First-principles data

Sc8Si3Te4Se [R-3m]
functional: rev-vdW-DF2
electronic density of states near the Fermi level (within about 0.4 eV): 0.357 states/eV per atom

Mg₃Y₃Cu₂Ga [P6̄2m]
functional: r2SCAN+D3(BJ)-ATM
formation energy from the elements: -0.30 eV/atom